Calculated properties

- cubic yttria in Ia3̄, No. 206, defect pair of a Ge-on-Y substitution and a Ge-on-Y substitution, charge +1, spin 1/2, on the Y site with 6 O at a mean 2.28 Å and the Y site with 6 O at a mean 2.28 Å, about C1 symmetry, nucleus: O with 1 Ge at 1.89 Å and 3 Y at 2.37 to 2.47 Å, 1.89 Å from the atom with the most spin: PBEsol on HSE06 geometries (remark: this charge is never the stable one) isotropic hyperfine parameter a for ¹⁷O -59.1 MHz, anisotropic ¹⁷O hyperfine coupling constant b (A∥ = a + 2b) -15.5 MHz, C_Q(¹⁷O) -4.73 MHz, atomic spin population (Voronoi partitioning) 0.105 electrons
- InAlP2 in P-4m2, W on Al's site: DD-RSH-CAM lowest thermodynamically stable charge state -1 e
- Ir at an Ta site in a-Ta₄N₅, average over sites: DFT-r2SCAN (remark: not checked against measurements; a learned potential made the glass; some hops differ from the host atom's; only 2 sites gave a value; sites were chosen for an easy hop of the host's atom) dopant–vacancy pair binding energy, adjacent Ta vacancy, positive if attractive -0.69 eV, relative activation energy for vacancy hopping vs Ta (barrier difference less binding) 0.91 eV
- bare Rh(111), surface Rh atom (bonded to H and 9 Rh, and to Al of the adsorbate; 0.1 Å above the adsorbate-free surface's top heavy atom; one of 3 alike) beside intact adsorbed AlH3(NMe3), coverage 1.01 per nm²: PBEsol ΔSCF on r2SCAN+rVV10 geometries (remark: its lab check passed, but had no case like this; partly dissociated, with a bond stretched by over 18%) Rh 3d5/2 binding energy (referenced to the Fermi level, calibrated to one measured line) 307.21 eV, Rh 3d5/2 chemical shift referenced to the substrate's own Rh 3d5/2 line -0.01 eV
- interstitial Ir in amorphous BN with sp²-hybridized bonding, +1 charge state, Fermi level at the middle of the gap, averaged over supercells using the most stable site in each: r2SCAN+rVV10 on r2SCAN geometries (remark: not checked against measurements; the glass is a bond-switching model; the guest binds to a flaw of the glass in some cells; the glass settled further in some cells) solution energy relative to bulk Ir 3.01 eV, insertion energy relative to an isolated Ir atom -4.57 eV
- Si3N4 on the polar faces of Al0.25Ga0.75N, N atom (bonded to 3 Si at 1.66 to 1.76 Å; 5.3 Å from the defect's centre; 5.4 Å into the amorphous Si3N4 from the interface at the metal face (0001) of Al0.25Ga0.75N) at an N vacancy (charge 0; spin moment 1 μB; 3.7 Å into the amorphous Si3N4 from the interface at the N face (000-1) of Al0.25Ga0.75N) in a stack: PBEsol ΔSCF on HSE06 geometries (remark: atoms' shifts narrowly missed their lab check; one small model of the interface; the mean of any spin-split line; the carrier is trapped on other atoms nearby; includes this model's interface dipole) N 1s binding energy shift referenced to the average in the interior of defect-free Al₀.₂₅Ga₀.₇₅N 0.48 eV
- amorphous In-Ga-Zn oxide (In:Ga:Zn = 5:1:3), O atom (bonded to 1 In and 3 Zn; 3.05 Å from the defect) at an O vacancy holding one H (charge -1; as H on metal; the missing O was bonded to 2 In, 1 Ga and 1 Zn; nearest metals Ga at 1.8 Å, In at 2.1 Å, In at 2.2 Å, Zn at 2.2 Å and In at 3.5 Å): DFT-r2SCAN (remark: not checked against measurements; a learned potential made the glass; it may ionize in a larger cell; metals trap two of the electrons, and in HSE06 such forms are almost never as stable as charge +1; without the cell's charged background, about 0.2 eV higher per unit of positive charge; with the core hole its sign may differ) O 1s binding energy shift without final-state effects, relative to the O average in the defect-free film -0.15 eV, defect-induced initial-state shift in the O 1s binding energy of the same atom 0.12 eV
- elementary step *Al(N(CH₃)₂)F₂ → *Al(N(CH₃)₂)F + *F on RuAl(110) (Al/Ru-terminated): optB88-vdW//rev-vdW-DF2 (remark: the same calculation in rev-vdW-DF2 missed its lab check) E_TS − E_IS, with the adsorbed reactant as initial state 0.78 eV, apparent activation energy relative to the gas-phase reactant -1.57 eV